First-principles data

In experiments on unstrained NaBr (Fm-3m), the band gap is 7.4 eV. Calculations on rock-salt NaBr (uniaxial [110] strain of +2%, laterally clamped) with HSE06@PBE yield a calculated energy gap of 5.2 eV.